Relaxed structures from a DFT study of the gas-phase protolysis SiBr(OH)3 + H2O → Si(OH)4 + HBr

They can include metastable forms and fragments. Learned potentials proposed many of the starting structures.

The reactants' complex (1 Br, 5 H, 4 O and 1 Si atoms, singlet), relaxed in ωB97X-D3(BJ):
11
pbc="F F F"
O 1.195 0.065 -0.779
H 1.816 0.748 -1.054
Si -0.365 0.516 -0.575
O -1.272 -0.788 -0.298
H -0.919 -1.355 0.413
O -0.855 1.341 -1.884
H -1.679 1.835 -1.831
Br -0.455 1.875 1.19
O 0.612 -1.731 1.565
H 1.278 -1.394 0.946
H 0.643 -1.112 2.307
